Calculated properties

PBE+D3(BJ) gives ordered Mo0.75W0.25S2 (space group Imm2) (+0.5% strain applied along the [100] axis) a calculated VBM–CBM gap of 0.8 eV.